DFT results

crystal  space group  case  functional  remark  result  experiment
ZnGa2S4  P-3m1  on the lattice of ZnIn2S4  MGGAC  -  calculated E_gap 0.8 eV  -
Li2MgHgF6  P4/mmm  -  HSE06@PBE  -  calculated smallest valence-to-conduction band gap at the same k-point 5.635 eV  -
L12 Ni3Fe  Pm-3m  +1.5% biaxial strain in the (111) plane  DFT-HSE06  -  net spin moment 1.5 Bohr magnetons per atom  unstrained Ni3Fe (Cu3Au type, Pm-3m): saturation moment per atom = 1.2 μB (0 K, ordered state)
Cr7Ge  Pm-3  under biaxial strain of +2% in the (111) plane, other dimensions fixed  DFT (LDA)  -  DOS within ~0.2 eV of EF 1.008 states/eV per atom  -
Mn5CoSi6  Immm  -  DFT-PBEsol  not the ground state  E_f -0.3 eV/atom  -
Ca2MgAuN  P4/mmm  -  DFT-HSE06  -  lowest optical phonon frequency at Γ (imaginary shown as negative) 58.57 cm⁻¹  -
ErRu2GaC  Cmcm  -  PET-OMat-S (machine-learned potential)  -  E_f -0.4 eV/atom  -
Fe5CoPd3Pt  Pmm2  -  DFT-PBEsol  -  DOS within ~0.2 eV of EF 0.762 states/eV per atom; spin polarization near EF -57.42 %; highest spin moment of any atom 2.970 Bohr magnetons  -